Calculated properties

HSE06 predicts that TaVMoIr in F-43m has a lowest optical phonon at the zone centre (negative if imaginary) of 119.5 cm⁻¹.